Calculations on Ta2O5 (C2/m) (+1% biaxial strain in the (100) plane) with DFT-r2SCAN yield a static dielectric constant ε0 of 16.4. Measurements on unstrained Ta2O5 (phase not stated) find a static permittivity of 25 (bulk material).
Calculations on SrNbSbO6 (No. 8) (in the BaNbSbO6 lattice) with DFT-r2SCAN yield a static dielectric constant ε0 of 12.8.
With DFT-PBEsol, we obtain for Cd5ZnS4Se2 (Pmm2) (remark: doubtful) a static dielectric constant ε0 of 10.4.
With DFT-PBEsol, we obtain for Sr6Bi3I2Br (No. 12) (remark: doubtful) a static dielectric constant ε0 of 16.2.
With r2SCAN+D3(BJ), we obtain for In2Al3P4As (No. 44) a static dielectric constant ε0 of 10.8.
With DFT-PBEsol, we obtain for AuSiAs (No. 160) (under uniaxial strain of +3% in the [11-20] direction) (remark: doubtful) a static dielectric constant ε0 of 13.8.
Calculations on ilmenite-type ZnGeO3 (No. 148) (+2.4% (0001) biaxial strain) with DFT-PBEsol yield a static dielectric constant ε0 of 17.3.
Calculations on CuAlS2 (No. 194) with r2SCAN+D3(BJ)-ATM yield a static dielectric constant ε0 of 9.2. Measurements on CuAlS2 (I-42d) find a static permittivity of 7.
With DFT-r2SCAN, we obtain for LuSnSbO6 (No. 149) a static dielectric constant ε0 of 11.8.
Calculations on ScIn3Se6 (No. 146) (in the ScIn3S6 lattice) with DFT-r2SCAN yield a static dielectric constant ε0 of 18.0.
With DFT-r2SCAN, we obtain for CdInAlSe3Te (No. 1) (under uniaxial strain of +3.6% in the [100] direction, other dimensions fixed) a static dielectric constant ε0 of 9.8.
With DFT-PBEsol, we obtain for AgZn2I5 (No. 1) (pressure: 3 GPa) a static dielectric constant ε0 of 9.5.